At the LDA level, h-boron nitride shows an electron effective mass m* of 0.48 m0.

At the PBEsol+D3(BJ) level, CS14 (space group R-3m) (at 4.5 GPa) (remark: without LO-TO splitting) shows a highest optical phonon frequency at Γ of 1519 cm⁻¹.